Q: What does ωB97M-V/SMD//B3LYP-D4 give for Ge-Si bond oxidation in an aqueous medium with H<sub>2</sub>SO<sub>5</sub> as the oxidizing agent (SiGe represented by a GeH<sub>3</sub>-SiH<sub>3</sub> cluster) (concerted oxidation pathway, 3 extra explicit waters, 1 mol L⁻¹ pre-associated etchant) (remark: this method missed its lab check)?
A: The Gibbs energy of the reactant complex relative to the separated reactants (25 °C) is 28.7 kJ/mol, the Gibbs energy of the transition state relative to the separated reactants (Ge-O forms, Si-O forms, Ge-Si breaks, O-O breaks and 2 H transfers, 25 °C) is 131.5 kJ/mol and the Gibbs energy of the product complex relative to the separated reactants (25 °C) is -426.9 kJ/mol.

Q: What does DFT-r2SCAN give for an O atom (bonded to 1 In and 2 Zn at 1.93 to 2.09 Å) in amorphous In-Zn oxide (In:Zn = 1:3) (defect-free, quenched sample 7) (remark: such values missed their lab check; a learned potential made the glass)?
A: The quadrupole coupling C_Q of ¹⁷O is -3.40 MHz and the field-gradient asymmetry η is 0.56.

Task: estimate the r2SCAN on r2SCAN+rVV10 geometries result for reacted SiMe3Cl (split into C3H9FSi (with F from the slab, with no bond to the surface) and Cl (on In)) on bixbyite-phase In<sub>2</sub>O<sub>3</sub> (111) surface after fluorination (3.4 × 10¹⁴ bridging F atoms/cm²) (coverage = 0.56/nm2) (remark: other products may be lower).
Answer: shift of the vacuum level by the adsorbate (relative to the adsorbate-free surface) -0.51 eV

Task: estimate the RPBE result for F diffusion along the Σ7 (321)[-111] symmetric tilt grain boundary in bcc Mo (remark: the same calculation in r2SCAN missed its lab check).
Answer: activation energy including any defect formation (along [-111]) 0.41 eV, activation energy including any defect formation (along [1-45]) 2.39 eV, activation energy in the easiest direction minus the bulk's -0.30 eV and activation energy in the easiest direction minus the bulk's, plus the segregation energy -2.70 eV

Task: estimate the r2SCAN+rVV10 result for the etch step (*Si)3Si(OH) + H2O2(g) → (*Si)2Si(OH)2 + *Si(OH) (H2O2 breaking the Si-Si back bond) on Si(111), with one H on each top Si atom (1.15 nm² cell).
Answer: length of the new Si-O bond in the product (shorter of two) 1.67 Å and length of the new Si-O bond in the product (longer of two) 1.69 Å

Q: What does ωB97M-V//ωB97X-D3(BJ) give for the product complex of the gas-phase ligand exchange Mo(N(CH3)2)4 + AlH3 → MoH(N(CH3)2)3 + AlH2(N(CH3)2) (spin singlet) (remark: not checked against measurements)?
A: The enthalpy at 298 K relative to the separated reactants is -156.1 kJ/mol.

Task: estimate the DFT-r2SCAN result for 2H-CdSe (P6₃mc) doped with Ga at 6.25% of the Cd sites (1.1×10²¹ Ga per cm³) (periodically arranged neutral impurities, cell dimensions from r2SCAN+rVV10 for the undoped crystal, no spin-orbit interaction) (remark: the same calculation in HSE06 missed its lab check).
Answer: calculated change in the band gap on doping (between the host-like band edges) -0.229 eV

Q: What does r2SCAN+rVV10 give for a C atom (bonded to H and 2 C, and to Zr of the surface; one of 3 alike) of intact adsorbed MgCp2 on clean m-ZrO<sub>2</sub>(-111) (coverage = 0.75/nm2) (remark: partly dissociated, with a bond stretched by over 18%)?
A: The bond length C-H is 1.08 Å, the shortest bond length C-C is 1.41 Å, the longest bond length C-C is 1.42 Å, the bond length C-Zr (to the surface) is 2.74 Å and the height above the adsorbate-free surface's top heavy atom is 1.5 Å.

Task: estimate the PBEsol on HSE06 geometries result for a defect pair of a Fe-on-Ga substitution and a C-on-O substitution in beta-gallium(III) oxide (charge +3, spin 2, on the Ga site with 6 O at a mean 2.00 Å and the O site with 3 Ga at a mean 1.87 Å, about Cs symmetry, nucleus: Fe with 3 O at 1.97 to 2.15 Å and 1 C at 2.49 Å, part of the defect and with the most spin) (remark: transition-metal guests' couplings missed their lab check; the orbital term is left out, and may be large).
Answer: isotropic ⁵⁷Fe hyperfine coupling a -5.48 MHz and axial ⁵⁷Fe hyperfine coupling b (A∥ = a + 2b) 5.65 MHz

Q: What does HISS give for F_O in amorphous In-Ga-Zn-O (In:Ga:Zn = 3:1:1) (O site whose first shell was In at 2.10, 2.18, 2.23 and 2.40 Å, electron chemical potential at the CBM, atomic chemical potentials set by ½F<sub>2</sub> and ½O<sub>2</sub>) (remark: a learned potential made the glass; not checked against measurements; one site in one model; includes a lasting rearrangement of the glass)?
A: The formation energy (charge +1) is -0.51 eV.

Q: What does PBE0-D3(BJ)//ωB97X-D3(BJ) give for the gas-phase dissociative electron attachment e⁻ + Ni(OH)(dmap) → Ni(OH)⁻ + dmap (dmap: 1-dimethylamino-2-propoxo) (remark: not checked against measurements; a ground state's spin is unsure)?
A: The thermochemical threshold energy at 0 K is 3.24 eV.

Q: What does ωB97X-D3(BJ) give for gaseous W(CO)4(NCMe) (name: (acetonitrile)tetracarbonyltungsten)?
A: The smallest C-W-N angle is 83 degrees.